Simulation summary

MgGeNP (P3m1) / PBEsol / lattice constant a 3.557 Å / lattice constant c 6.104 Å / density 3.522 g/cm³ / mean distance to the nearest neighbour 2.018 Å / shortest distance from P to its first shell of neighbours 2.334 Å / longest distance from P to its first shell of neighbours 2.334 Å
trigonal Tl₂MnCoCl₆ (P-3m1) / PET-OMat-S (machine-learned potential) / lowest optical phonon at the zone centre (negative if imaginary) -27.11 cm⁻¹
BaSc$_{2}$ZrO$_{6}$ (P2$_{1}$/c) / PBEsol / formation energy -3.3 eV/atom
TiSe2, sheet / PBE / density of states within about 0.2 eV of the Fermi level 0.278 states/eV per atom
ZrSeTe (P3m1) / PBE+D3(BJ) / density 6.229 g/cm³ / mean distance to the nearest neighbour 2.749 Å / lattice constant a 3.800 Å / lattice constant c 6.347 Å / mean distance from the Zr site to its 6 nearest neighbours 2.788 Å
Co$_{2}$PbBi$_{3}$ (Pnnm) / PBE / volume 24 Å³/atom
NbIr$_{3}$ (Pm$\bar{3}$m) / PBE / density of states within about 0.2 eV of the Fermi level 0.400 states/eV per atom / mean Fermi velocity 5.932 10⁵ m/s / shear modulus (Hill average) 208.8 GPa / Young's modulus (Hill average) 513.9 GPa / elastic constant C11 529.6 GPa / elastic constant C12 212.6 GPa
Mo$_{4}$S$_{7}$Se (Cm), biaxially strained by +0.8% in the (100) plane / LDA / calculated smallest direct gap 1.280 eV